| Compound | Space group | System | Theory | Remark | Result |
|---|---|---|---|---|---|
| SiH2N(CH3)2* → SiHN(CH3)2* + H* on the Mo/Si-terminated (110) surface of tetragonal MoSi2 | - | - | rev-vdW-DF2 | - | Si-H distance in the transition state (breaking bond) 2.43 Å; magnitude of the transition state's imaginary frequency (rigid slab) 274 cm-1; net Bader charge on the adsorbate in the transition state -0.24 e; zero-point correction to the forward barrier -0.12 eV |
| wurtzite zinc(II) oxide | No. 186 | Ag on the Zn site paired with Al on the Zn site, charge +1, spin 1/2, about C1 symmetry, nucleus: O with 3 Zn at 1.95 to 1.97 Å and 1 Ag at 2.10 Å, 2.1 Å from the atom with the most spin | r²SCAN on HSE06 geometries | in a test radical the isotropic part was over 25% off the all-electron value | isotropic ¹⁷O hyperfine coupling a -25.8 MHz; axial ¹⁷O hyperfine coupling b (A∥ = a + 2b) -23.5 MHz |
| (101) surface of α-cristobalite SiO2 bearing 2.4 trimethylsiloxy and 2.4 OH groups per square nanometer | - | C atom (in a molecule with no bond to the surface; bonded to 2 H and 2 C) of intact adsorbed EtCOOH, adsorbed at an areal density of 0.61/nm² | r²SCAN on r²SCAN+rVV10 geometries | one of several forms of this termination; at best metastable, as a reacted form is lower | Bader charge of C (ground state) 0.03 e; Bader charge of C (with the core hole, counting its charge) -1.09 e; adsorbate's gain of Bader electrons with the core hole (which overstates the charge transfer) 0.08 |
| alpha-aluminium oxide | No. 167 | Si on the Al site paired with H in an interstitial position, spin state with total moment 1 μB for defect charge +1 and 0 μB for defect charge 0, metastable form of the defect at charge +1 | HSE06 | one charge is never the lowest (negative U); such values missed their lab check | emission width at 0 K (hole capture at charge 0) 0.85 eV |
| monoclinic zirconium oxide | No. 14 | Nb on the Zr site paired with Si on the Zr site, charge +1, C1 symmetry, local vibrational mode: the 2nd highest of 2, mainly a stretch of O-Si | PBEsol at r²SCAN's lattice | its lab check passed, but had no case like this | harmonic wavenumber 838 cm-1 |
| clean Si(001)-(2×1) surface | - | band of the Si-H stretch of SiH bonded to Ge and two Si (one mode per cell) at the reacting site after the step SiH3Cl(g) → SiH2Cl* + H* (at the two atoms of one dimer (bare Si and bare Ge)), lateral cell size 2.4 nm² | rev-vdW-DF2 | not checked against measurements; the product may have lower forms | infrared intensity (per cell, field normal to the surface) 9.6 km/mol |
| anatase cell of 16 TiO2 units with 1 Lu and 1 Ta occupying Ti positions | - | stress-free Pm cell, most stable ordering found, in the frame of the ideal anatase cell with a ≤ b | PBEsol | not checked against measurements; the cell is polar, so this may be a frozen ferroelectric's response; includes local shifts around the defects | ionic polarization from formal charges 1.5 μC/cm² |
| amorphous In-Ga-Zn oxide (In:Ga:Zn = 2:1:2) | - | In atom (bonded to 6 O; 3.76 Å from the defect) at interstitial H (charge -1; as H on metal; nearest metals In at 1.8 Å, Zn at 1.9 Å, Ga at 2.7 Å, Zn at 2.8 Å and In at 3.6 Å) | LAK on r²SCAN geometries | such values missed their lab check, which had only other elements; a learned potential made the glass; usually not the lowest form at this charge; includes a lasting rearrangement of the glass | quadrupole coupling C_Q of ¹¹⁵In 98 MHz |
| aqueous cleavage of the Si-H bond of Si-H at a corner of a ten-atom cage cut from silicon and capped with H, as on a (111) face (a cluster model of silicon) by HF with H3O⁺ | - | extra explicit H2O: 3, etchant: 1 mol/L, preassociated, pathway: direct, no adduct | PBE0-D3(BJ)/SMD//B3LYP-D4 | this method missed its lab check | Gibbs energy barrier at 25 °C (largest rise from the reactants or any minimum reached first) 136.9 kJ/mol; log10 of the Eyring rate per bond in s⁻¹ (25 °C, 1 mol/L of preassociated etchant) -11.2 |
| wet-etch cleavage of the Hf–O bond of Hf(OH)3–OY(OH)2(H2O) (doped/mixed HfO2 cluster model) by OH⁻(aq) | - | extra explicit H2O: 3, etchant: 1 mol/L, reaction type: hydrolysis | ωB97M-V/SMD//B3LYP-D4 | this method missed its lab check; the metal has fewer neighbors than in many solids, so may react far more easily than its film; the metal may hold too few waters; ωB97M-V's barriers on metals are below measured ones; forms with a further bridge, which can be much lower, were left out | gas-phase electronic part of the Gibbs energy barrier at 25 °C 36.7 kJ/mol; continuum solvation part of the Gibbs energy barrier at 25 °C 26.3 kJ/mol; zero-point part of the Gibbs energy barrier at 25 °C 0.4 kJ/mol; thermal enthalpy part of the Gibbs energy barrier at 25 °C -2.0 kJ/mol; entropic (-TΔS) part of the Gibbs energy barrier at 25 °C 3.0 kJ/mol |
| Ta-site W in amorphous Ta39Al14N47 | - | arithmetic mean over sites | r2SCAN | not checked against measurements; a learned potential made the glass | substitution energy (against bulk W and bulk Ta) 1.63 eV |
| GaP (gallium(III) phosphide) | No. 216 | primary Ga recoil, 144-atom simulation box at 0 K, individual trajectory at recoil energy 11.9 eV, 4 bonded P neighbours, impulse along [0.34 0.92 -1] at 49° to the direction towards one of them, Ga atom 3.7 Å forward along the recoil axis and 1.0 Å off it | r²SCAN molecular dynamics | - | number of vacant Ga sites left 1; number of vacant P sites left 0.00; number of atoms left out of place (interstitial, shifted or on another element's site) 1; number of atoms that took a like atom's site 0.00; final distance of the struck atom from its site 4.6 Å |
| V2N (divanadium nitride) | No. 162 | Li diffusion by exchange with a vacancy, replacing vanadium, with a vanadium-site vacancy as its partner | RPBE on r²SCAN geometries | not checked against measurements; a structure wasn't relaxed in its final electronic state | solute-vacancy binding energy (positive if they attract) 0.44 eV |
| Si/Si0.75Ge0.25(001) pseudomorphic heterostructure | - | Si atom (bonded to 3 Si at 2.36 Å and 1 Ge at 2.40 Å; 4.1 Å from the defect's centre; 7.6 Å into the Si0.75Ge0.25 from the interface) at interstitial H (charge +1; 8.2 Å into the Si0.75Ge0.25 from the interface) in a stack | PBEsol ΔSCF on HSE06 geometries | atoms' shifts narrowly missed their lab check; one small model of the interface; the frozen core made Si's shifts 12% too large in test molecules | core-level Si 2p binding-energy shift (relative to the same atom without the defect) 0.23 eV; initial-state part of the Si 2p shift (relative to the same atom without the defect) 0.25 eV; final-state (screening) part of the Si 2p shift (relative to the same atom without the defect) -0.02 eV |
| thermal ALD of Ni on Ni(111) from Ni(CH2CHCH2)2, then O3, then H2 | - | doses: 10 Pa for 2 s then 100 Pa for 10 s then 100 Pa for 10 s, with 5 s purges | a mean-field microkinetic model on r²SCAN+rVV10//rev-vdW-DF2 (worse than guessing on published processes) | this model missed its lab check; the model has no sink for the precursor's carbon, so any that stays limits growth | lowest temperature of the ALD window (scanned from 50 to 400 °C) 100 °C |
| unmodified β-Ga2O3(010) surface | - | reaction Ga(OiPr)2* + iPrOH(g) → Ga(OiPr)3* + H* (on O) at a top Ga atom (originally bonded to 3 O), lateral cell area of 1.37 nm² | HSE06-D3(BJ)//r²SCAN+rVV10 | not checked against measurements; a state may be metastable; the surface is metastable, as it has a lower form | reaction energy of the ligand's uptake -1.32 eV |